Calculated properties

r2SCAN meta-GGA gives Fe5Co3 (P2/m, No. 10) an average volume per atom of 11.5 Å³ per atom. r2SCAN meta-GGA gives HfZr8 (P6/mmm, No. 191) a mean imaginary dielectric constant ε₂ due to interband transitions at wavelengths of 800 to 2500 nm of 41. r2SCAN meta-GGA gives Sc3Ru3GaGe2 (P-62m) a wavelength of the dip in reflectivity of 520 nm and a reflectance at the dip of 46 %. r2SCAN meta-GGA gives TiNbMn (I4mm, No. 107) a magnitude of e²qQ/h at the Nb site of 2.52 MHz, a highest-frequency Nb NQR line of 0.420 MHz, a Vzz(Mn) of -0.46 ×10²¹ V/m², a Mn-site field-gradient asymmetry parameter of 0.00, a magnitude of e²qQ/h at the Mn site of 3.70 MHz and a highest-frequency Mn NQR line of 1.11 MHz.